Computed values

Formula; Symmetry; System; Method; Remark; Result
TiFe4Zn; F-43m; +1.6% biaxial strain in the (110) plane, other dimensions held; DFT (PBEsol); doubtful; magnetic moment 0.96 μB/atom
CoNi3Sn2; P-3m1; -; BEEF-vdW; -; computed band gap 0.00 eV
UGa; Cmmm; started as Cmmm; DFT (r2SCAN); -; "density of states within about 0.4 eV of the Fermi level 1.239 states/eV per atom; spin polarisation near the Fermi level -1.55 %"
SrSn3Ti4O12; Amm2; -1.5% uniaxial strain along [010], other dimensions held; AM05; -; computed band gap 1.22 eV
BaYAgSe3 (barium yttrium silver selenide); Cmcm; -; GW (G₀W₀@r2SCAN); -; computed smallest direct gap 2.631 eV
Na5LiSbAs; R3m; -; DFT (r2SCAN); -; formation energy -0.53 eV/atom
4H-Ge; P63/mmc; -; SOGGA; -; computed band gap 0.00 eV
Sn2H2Cl4; P21/c; at 1 GPa; r2SCAN+rVV10; -; volume 22.7 Å³/atom